* Mg2Ga (space group P63/mmc): DFT-r2SCAN electronic density of states near the Fermi level (within about 0.2 eV) 0.351 states/eV per atom, direction-averaged Drude plasma frequency 7.469 eV, free-carrier plasma energy in the ab plane 7.607 eV, ħω_p,c 7.185 eV, direction-averaged ρλ 10.10 10⁻¹⁶ Ω m², basal-plane ρλ 10.08 10⁻¹⁶ Ω m²
* In3SbSe2 (space group I4/mmm), +0.8% uniaxial strain along [110]: DFT-r2SCAN electronic density of states near the Fermi level (within about 0.2 eV) 0.297 states/eV per atom, E_strain 0.342 meV/atom, uniaxial stress (tension positive) 0.527 GPa
* Ni2CuAl (space group Fm-3m): WC electronic density of states near the Fermi level (within about 0.2 eV) 0.574 states/eV per atom, ⟨v_F⟩ 4.789 10⁵ m/s, energy per atom referenced to the P4/mmm structure 35.98 meV/atom
* Cd2OTe (space group P3m1), at 1 GPa: DFT-HSE06 electronic density of states near the Fermi level (within about 0.2 eV) 0.163 states/eV per atom, ⟨v_F⟩ 3.772 10⁵ m/s
* Mn3Fe5 (space group R32): DFT-HSE06 electronic density of states near the Fermi level (within about 0.2 eV) 0.348 states/eV per atom, near-E_F spin polarization -28.34 %, highest spin moment of any atom 4.012 Bohr magnetons
* TiFeCoSi (space group F-43m), +1.5% biaxial strain in the (001) plane, other dimensions held: WC electronic density of states near the Fermi level (within about 0.2 eV) 0.501 states/eV per atom, ⟨v_F⟩ 2.190 10⁵ m/s, near-E_F spin polarization 98.21 %, highest spin moment of any atom 0.603 Bohr magnetons
* TaNi5 (space group P-62m), lattice parameters set to VNi5 values: LAK electronic density of states near the Fermi level (within about 0.2 eV) 0.720 states/eV per atom
* Pb3Si2C3 (space group Fmm2): DFT-PBEsol electronic density of states near the Fermi level (within about 0.2 eV) 0.533 states/eV per atom
* TaNbP2 (space group Pmm2), +0.75% biaxial strain in the (010) plane: DFT-HSE06 electronic density of states near the Fermi level (within about 0.2 eV) 0.075 states/eV per atom, E_strain 1.886 meV/atom, mean biaxial stress (tension positive) 2.537 GPa
* Ti2InC MAX phase, [0001] axis strained uniaxially by -0.75%: DFT (LDA) electronic density of states near the Fermi level (within about 0.2 eV) 0.305 states/eV per atom, E_strain 0.707 meV/atom, uniaxial stress (tension positive) -1.921 GPa
* HfGe3Zr4N2 (space group Fmmm): MS-B86bl electronic density of states near the Fermi level (within about 0.2 eV) 0.661 states/eV per atom
* LuTi2Ga4 (space group I4/mmm), [001] axis strained uniaxially by +1.2%: DFT-PBEsol electronic density of states near the Fermi level (within about 0.2 eV) 0.794 states/eV per atom, E_strain 1.122 meV/atom, uniaxial stress (tension positive) 1.719 GPa
* CaRh2TlGe (space group I4mm), at 5 GPa: DFT-r2SCAN electronic density of states near the Fermi level (within about 0.2 eV) 0.378 states/eV per atom
* vulcanite CuTe, (001) biaxial strain, ε = +4.5%: rVV10 electronic density of states near the Fermi level (within about 0.2 eV) 0.527 states/eV per atom, ⟨v_F⟩ 5.200 10⁵ m/s, mean biaxial stress (tension positive) 2.130 GPa
* ordered Ta0.5Nb0.5W (space group Pm): MS-B86bl electronic density of states near the Fermi level (within about 0.2 eV) 0.712 states/eV per atom, ⟨v_F⟩ 5.840 10⁵ m/s
* Ag5Cu (space group P4/mmm): DFT-r2SCAN electronic density of states near the Fermi level (within about 0.2 eV) 0.271 states/eV per atom
* L12 Ni3Sn (space group Pm-3m), +1.6% uniaxial strain along [001], other dimensions held: DFT-HSE06 electronic density of states near the Fermi level (within about 0.2 eV) 0.416 states/eV per atom, ⟨v_F⟩ 2.312 10⁵ m/s, E_strain 2.618 meV/atom, uniaxial stress (tension positive) 4.042 GPa
* TaHf2Mo3Al2 (space group C2): optB88-vdW electronic density of states near the Fermi level (within about 0.2 eV) 1.109 states/eV per atom
* LaRhP (space group I41md), -2.4% [110] uniaxial strain, lateral dimensions fixed: r2SCAN+rVV10 electronic density of states near the Fermi level (within about 0.2 eV) 0.498 states/eV per atom, E_strain 6.849 meV/atom, uniaxial stress (tension positive) -4.687 GPa
* D022 TaAl3: DFT-r2SCAN electronic density of states near the Fermi level (within about 0.2 eV) 0.150 states/eV per atom, ⟨v_F⟩ 3.377 10⁵ m/s
* Ni5AlAs (space group P4/mmm): DFT (LDA) electronic density of states near the Fermi level (within about 0.2 eV) 0.203 states/eV per atom
* Ga2As2STe5 (space group R3m): DFT-r2SCAN electronic density of states near the Fermi level (within about 0.2 eV) 0.185 states/eV per atom
* Ta2V3 (space group Fmmm): AM05 electronic density of states near the Fermi level (within about 0.2 eV) 1.385 states/eV per atom
* Mo2AlC (space group R-3m), lattice parameters set to Ti2AlC values: DFT-HSE06 electronic density of states near the Fermi level (within about 0.2 eV) 0.913 states/eV per atom, ⟨v_F⟩ 3.504 10⁵ m/s
* ordered Si0.5Ge0.25Sn0.25 (space group P3m1): LDA+SOC electronic density of states near the Fermi level (within about 0.2 eV) 0.137 states/eV per atom
* Nb2CuCS2 (space group P3m1), external pressure of 10 GPa: MN15-L electronic density of states near the Fermi level (within about 0.2 eV) 0.243 states/eV per atom
* T′-phase La2CuO4, -2.25% biaxial strain in (100), no Poisson relaxation: DFT-PBEsol electronic density of states near the Fermi level (within about 0.2 eV) 0.148 states/eV per atom, E_strain 14.22 meV/atom, mean biaxial stress (tension positive) -7.674 GPa
* Zr2RuCo3 (space group R-3m): vdW-DF electronic density of states near the Fermi level (within about 0.2 eV) 1.151 states/eV per atom
* Ru2Ni (space group P-3m1), (0001) biaxial strain, ε = +2.4%: MS2 electronic density of states near the Fermi level (within about 0.2 eV) 1.429 states/eV per atom, ⟨v_F⟩ 3.535 10⁵ m/s, E_strain 27.64 meV/atom, mean biaxial stress (tension positive) 13.96 GPa
* BaPt3B2 (space group P6/mmm): DFT-PBEsol electronic density of states near the Fermi level (within about 0.2 eV) 0.404 states/eV per atom, modulus of rigidity (Hill average) 72.03 GPa, Hill Young's modulus E_H 191.9 GPa, c11 270.6 GPa, c12 138.2 GPa, c13 153.2 GPa
* Sc2HfN3 (space group P-3m1): rMS-RPBEl electronic density of states near the Fermi level (within about 0.2 eV) 0.172 states/eV per atom
* MoPtNi2 (space group I-4m2): BEEF-vdW electronic density of states near the Fermi level (within about 0.2 eV) 0.847 states/eV per atom, ⟨v_F⟩ 2.865 10⁵ m/s